Computed values

r2SCAN gives a neutral copper antisite on the manganese site (Cu(Mn)) in monoclinic Cu2MnO5 (C2/m) (periodic cell with 32 atoms) a density of states within about 0.4 eV of the Fermi level of 0.518 states/eV per atom.
optB88-vdW gives La2PtGa (P21/m) a density of states within about 0.4 eV of the Fermi level of 0.927 states/eV per atom.
PBEsol predicts that rhombohedral Y8SiSe3S4 (R-3m) has a density of states within about 0.4 eV of the Fermi level of 0.364 states/eV per atom.
HSE06 gives Ti substituting for Zr (8-fold site) in Zr5GaSn3 (P63/mcm) (1 in 20) a density of states within about 0.4 eV of the Fermi level of 0.505 states/eV per atom.